When the reaction O-H* + Ru(EtCp)2 → O-Ru(EtCp)* + EtCpH (Ru(EtCp)2 = bis(ethylcyclopentadienyl)ruthenium) at a full inhibitor layer of pivalic acid (bound by tBuCOOH + OH* → C5H9O2* + H2O; 2.8 per nm²) on amorphous SiO2 with 4.1 OH per nm² (1.45 nm² cell, gas at 10 Pa) is calculated with transition-state theory on HSE06-D3(BJ)//r²SCAN+rVV10 (remark: not checked against measurements; one patch of a glass that a learned potential made; the slab has a lower form; with estimated vibrations), the Arrhenius activation energy of the reaction from the adsorbed state (250 °C) is 3.54 eV, the log10 of the rate constant of the reaction from the adsorbed state in s⁻¹ (250 °C) is -23.1, the log10 of the reverse rate constant in s⁻¹ (250 °C) is 6.4 and the log10 of the reaction probability per collision (250 °C) is -36.1.
We ran r²SCAN on HSE06 geometries on silicon on the zirconium site in m-zirconium dioxide (charge +1, spin 1/2, about C1 symmetry, nucleus: Zr with 7 O at 2.04 to 2.30 Å, 3.51 Å from the atom with the most spin) (remark: the isotropic part is numerically unsure by about 3 MHz; the isotropic part lacks core polarization; in a test radical the isotropic part was over 25% off the all-electron value) and found that its isotropic ⁹¹Zr hyperfine coupling a is 3.25 MHz.
We ran r2SCAN on the Σ19 (116)[1-10] symmetric tilt grain boundary in CsCl-type IrAl and found that its shortest Al-Al distance is 2.62 Å, its shortest Al-Ir distance is 2.43 Å and its shortest Ir-Ir distance is 2.74 Å.
We ran HSE06 on F on C's site in C (space group Fd-3m) (remark: this charge state isn't settled) and found that its distance from the F atom to its nearest neighbour, C (charge +2) is 1.48 Å, its displacement of the F atom from the lattice site (charge +2) is 0.26 Å, its distance from the F atom to its nearest neighbour, C (charge -2) is 1.29 Å and its displacement of the F atom from the lattice site (charge -2) is 0.52 Å.
We ran r²SCAN+rVV10 with HSE06 band edges on a chromium interstitial in cadmoselite (cadmium selenide) (chemical potentials referenced to the elemental phases) (remark: a lower state may be missing; not checked against measurements) and found that its formation energy with Fermi level in mid gap is 0.90 eV and its most stable charge with Fermi level in mid gap is 2 e.
We ran rev-vdW-DF2//r²SCAN+rVV10 on the reaction Zr(HCOO)4* + 4 H* (on O) → Zr vacancy holding 4 H + Zr(HCOO)4(g) at a top Zr atom (originally bonded to 6 O) on unmodified (-111) face of monoclinic-phase ZrO2 (1.33 nm² surface cell) (remark: not checked against measurements; a state may be metastable) and found that its desorption energy of the etch product is 5.10 eV.
We ran r²SCAN+rVV10//rev-vdW-DF2 on the dissociation of adsorbed SiH3Cl into adsorbed SiH2Cl and H on the Co/Si-terminated CoSi(100) surface (remark: the same calculation in rev-vdW-DF2 missed its lab check; it probably has a faster way to split; the slab's lower magnetic state isn't used) and found that its activation barrier from the adsorbed reactant is 0.38 eV and its energy of the transition state relative to the gas-phase reactant is -1.40 eV.
When (Ca, Si)-codoped w-GaN with Ca on 16.7% and Si on 16.7% of cation sites (fully relaxed, single Ga32Ca8Si8N48 SQS) is calculated with r²SCAN+rVV10 (remark: not checked against measurements), the static permittivity perpendicular to c (at fixed strain) is 10.68 and the static permittivity along c (at fixed strain) is 11.89.
We ran a collision-limit estimate on ωB97M(2)//PBE0-D3(BJ) with Lindemann falloff on the gas-phase reaction MoH2Cp2 → MoH2Cp + Cp (remark: not checked against measurements; far from the other functionals; a ground state's spin is unsure; the products need a change of spin) and found that its log10 of an upper bound on the rate constant in s⁻¹ (300 °C, in 100 Pa of N2) is -26.4.
When an F atom (in FS; bonded to S) of reacted SF4 (split into FS (on Co and Si) and 3 × F (on Si)) on bare CoSi2(111), ending in a Si-Co-Si trilayer (coverage 0.91 per nm²) is calculated with r²SCAN on r²SCAN+rVV10 geometries (remark: other products may be lower), the Bader charge of F (ground state) is -0.65 e, the Bader charge of F (with the core hole, counting its charge) is -0.01 e and the adsorbate's gain of Bader electrons with the core hole (which overstates the charge transfer) is 0.82.
We ran r²SCAN+rVV10 on the reaction Si-H* + SiMe3(NEt2) → Si-SiMe3* + HNEt2 (ligand exchange on a hydrogen-ended surface) on Si(100) (2×1) surface with two H per dimer, one on each dimer atom (1.18 nm² surface cell) (remark: not checked against measurements) and found that its activation barrier (from the adsorbed state) is 1.23 eV, its transition-state energy (relative to the separated reactants) is 0.68 eV, its reverse barrier (from the adsorbed products) is 0.95 eV and its overall barrier (largest rise from any state to a later one, desorption included) is 1.23 eV.
When a Zn atom (bonded to 4 O; 3.26 Å from the defect) at interstitial H (charge -1; as a hydroxyl; nearest metals Zn at 2.5 Å, Zn at 2.6 Å, Ga at 2.7 Å, Zn at 2.8 Å and Ga at 3.2 Å) in amorphous InGaZnO4 (cooled at 3 K/ps) is calculated with r2SCAN (remark: not checked against measurements; a learned potential made the glass; metals trap two of the electrons, and in HSE06 such forms are almost never as stable as charge +1; includes a lasting rearrangement of the glass; without the cell's charged background, about 0.2 eV higher per unit of positive charge; with the core hole its sign may differ), the initial-state Zn 1s binding-energy shift (relative to its element's mean in the defect-free film) is 0.28 eV and the initial-state Zn 1s binding-energy shift (relative to the same atom without the defect) is 0.02 eV.
We ran ωB97X-D3(BJ) on gaseous OsH4⁻ (doublet, anion of: osmium tetrahydride) and found that its shortest Os-H distance (center to ligand) is 1.614 Å, its longest Os-H distance (center to ligand) is 1.696 Å, its smallest H-Os-H angle is 83 degrees and its largest H-Os-H angle is 132 degrees.
When one impact of a neutral 6.8 eV Xe atom on clean Pt(111) (incidence angle 45° from the surface normal, impact parameters 1.63 and 1.95 Å to two top-layer Pt atoms, slab at 0 K, depth measured from the topmost host atom, positive inward) is calculated with r²SCAN molecular dynamics (remark: one trajectory, not a mean), the kinetic energy of the projectile (at 132.3 fs) is 3.49 eV, the kinetic energy of the projectile (at 189.7 fs) is 3.65 eV, the kinetic energy of the projectile (at 244.4 fs) is 3.93 eV, the kinetic energy of the projectile (at 298.7 fs) is 3.87 eV and the kinetic energy of the projectile (at 353.4 fs) is 3.81 eV.
When the gas-phase dissociation BCl3(OMe2)⁻ (in loosely held pieces) → BCl2(OMe2) + Cl⁻ is calculated with ωB97M-V//ωB97X-D3(BJ) (remark: not checked against measurements), the dissociation energy at 0 K is 3.19 eV.
We ran PBE0-D3(BJ) on gaseous Ni(acnac)2 (acnac: 4-methylamino-3-penten-2-onato) (remark: a ground state's spin is unsure) and found that its Ni-N distance (centre to ligand) is 1.947 Å, its Ni-O distance (centre to ligand) is 1.917 Å, its intrinsic atomic orbital charge on the central Ni is 1.26 e and its Bader charge on the central Ni is 1.24 e.
When the gas-phase ion-pair formation e⁻ + PbH → Pb⁺ + H⁻ + e⁻ is calculated with PBE0-D3(BJ)//ωB97X-D3(BJ) (remark: not checked against measurements), the thermochemical threshold energy at 0 K is 8.34 eV.
We ran r2SCAN on Ni3La7 (space group #186) (at the r2SCAN equilibrium geometry) and found that its ballistic conductance per area (across the (0001) plane) is 0.283 ×10¹⁵ S/m², its ballistic conductance per area (across the (10-10) plane) is 0.215 ×10¹⁵ S/m², its ballistic conductance per area (across the (11-20) plane) is 0.218 ×10¹⁵ S/m² and its ballistic conductance per area (across the (10-11) plane) is 0.260 ×10¹⁵ S/m².
When O migration by the interstitial mechanism in Ru (space group P63/mmc) (in the fastest direction, along [001], under 1 bar each of H2O and H2, as if the solution stayed dilute and no compound formed) is calculated with r²SCAN+rVV10 + harmonic transition-state theory on rescaled r²SCAN geometries and vibrations (remark: the same calculation in r2SCAN missed its lab check on diffusivities; reaching this path from the most stable site may cost more), the log10 of the permeability in atoms/(m s) (100 °C) is -41.7, the log10 of the permeability in atoms/(m s) (400 °C) is -14.1 and the log10 of the permeability in atoms/(m s) (800 °C) is -1.2.
When Se_Pd point defect in a free-standing Cairo-pentagonal PdSe2 monolayer is calculated with HSE06, the most stable charge with Fermi level in mid gap is 0.00 e and the only stable charge is 0.00 e.
When nitrogen substituting for oxygen in amorphous indium zinc oxide with In:Zn = 5:1 (O site, first coordination shell in the undefected structure: 3 In at 2.09, 2.10, 2.16 Å) is calculated with HSE06 (relaxed in HSE06) (remark: a learned potential made the glass; not checked against measurements, and a related check on crystals missed; one site in one model; may include the glass's own relaxation), the effective correlation energy U is -1.09 eV.
We ran r²SCAN on r²SCAN+rVV10 geometries on the reaction Si-Si + NH3 → Si-NH2 + H-Si of one molecule with one Si-Si bond in hydrogenated a-Si containing 10 atomic percent hydrogen (represented by H12Si108) (average of 3 typical bonds) (remark: the same calculation in r2SCAN+rVV10 missed its lab check on reaction energies; a learned potential made the glass; some cells of the glass have a lower form; many such bonds gave no path; at some sites the search may have missed a lower form) and found that its reaction energy (from the free gas and the empty glass, negative if favourable) is 1.71 eV.
When the gas-phase reaction Cr(tfac)3 → Cr(tfac)2 + tfac (tfac: trifluoroacetylacetonato) is calculated with a collision-limit estimate on ωB97M-V//PBE0-D3(BJ) (remark: not checked against measurements), the log10 of an upper bound on the high-pressure rate constant in s⁻¹ (200 °C) is -14.1, the log10 of an upper bound on the high-pressure rate constant in s⁻¹ (300 °C) is -7.9 and the log10 of an upper bound on the high-pressure rate constant in s⁻¹ (400 °C) is -3.5.
When the aqueous cleavage of the Si-Si bond of Si(AsH2)(SiH3)(OH)-SiH3 (a cluster model of silicon with arsenic) by HF2⁻ (3 additional explicit water molecules, 1 M etchant, associative mechanism) is calculated with B3LYP-D4/C-PCM (remark: this method missed its lab check), the Gibbs energy rise at 25 °C (between the two points that set ωB97M-V's barrier) is 96.5 kJ/mol.